orthorhombic Sc6NiPd5 (#71) / r2SCAN meta-GGA / heat of formation -0.83 eV per atom
monoclinic Cs5NpSe6 (#12) / r²SCAN+rVV10 / heat of formation -1.27 eV per atom
triclinic Rb2AuSbBr6 (#1) / r²SCAN+rVV10 / heat of formation -1.08 eV per atom
Na3PaPu2N6 (C2/m) / r2SCAN meta-GGA / heat of formation -1.10 eV per atom
orthorhombic LiSrLaS3 (#62) / r2SCAN meta-GGA / heat of formation -2.26 eV per atom
monoclinic Li4Ba3Si2N6 (#12) / r2SCAN meta-GGA / heat of formation -0.97 eV per atom
monoclinic Bi2Te2Cl (#12) / r²SCAN+rVV10 / heat of formation -0.43 eV per atom
orthorhombic Sr5Au2Si2 (#64) / r2SCAN meta-GGA / heat of formation -0.58 eV per atom
Sr10N5BrCl4 (R-3m) / r2SCAN meta-GGA / heat of formation -1.65 eV per atom
monoclinic CuCo3(PO4)4 (#6) / r²SCAN+U / heat of formation -1.82 eV per atom
monoclinic Rb2NbI6 (#12) / r²SCAN+rVV10 / heat of formation -1.10 eV per atom
Y2Fe2Al (Immm) / r2SCAN meta-GGA / heat of formation -0.10 eV per atom